Hf2SSe7V2 (P3m1) was studied in SOGGA (remark: doubtful: it includes the strain energy of another functional's geometry), where its formation energy equals -0.9 eV/atom.
Within optB88-vdW, Cd2LuPt (Cmcm) (remark: doubtful: it includes the strain energy of another functional's geometry) is found to have a formation energy of -0.6 eV/atom.
Within HSE, Se4SnZr (P2/m) (remark: doubtful: it includes the strain energy of another functional's geometry) is found to have a formation energy of -0.9 eV/atom.
HfZrNbN2 (R3m) was studied in r²SCAN, where its formation energy equals -1.5 eV/atom.
Within HSE, Cd2InLiSe4 (I-42m) is found to have a formation energy of -0.9 eV/atom.
C24H20ClNO2Te2 (P-1) was studied in rVV10, where its formation energy equals -0.1 eV/atom.
Within r²SCAN, Al4Ga2InP10Sc3 (C2) is found to have a formation energy of -0.7 eV/atom.
CsKInBi (R3m) was studied in PET-OMAD-S (machine-learned potential), where its formation energy equals -0.2 eV/atom.
AuCuInPd (Pmmm) was studied in vdW-DF-cx, where its formation energy equals -0.2 eV/atom.
Within GGA-PBEsol, AlCo2InO8 (P-1) (FM) is found to have a formation energy of -1.3 eV/atom.
CsRhS2 (R-3m) was studied in PET-OMat-S (machine-learned potential), where its formation energy equals -0.7 eV/atom.
Within DFT-LDA, Bi3La5 (P63/mcm) (remark: doubtful: it includes the strain energy of another functional's geometry) is found to have a formation energy of -0.9 eV/atom.
GeHgSe (P21/m) was studied in PET-OMat-S (machine-learned potential) (remark: doubtful: it relaxed to a cell whose proportions differ from the given one's by over 8%), where its formation energy equals -0.1 eV/atom.
Within HSE06+D3(BJ), Si6H22N2O6P2 (P21/c) (remark: doubtful: it includes the strain energy of another functional's geometry) is found to have a formation energy of -0.6 eV/atom.
Ba2F2MgSe2 (P-4m2) was studied in HSE, where its formation energy equals -2.8 eV/atom.
Within r²SCAN, Ga3IrScSn2Y2 (Amm2) is found to have a formation energy of -0.8 eV/atom.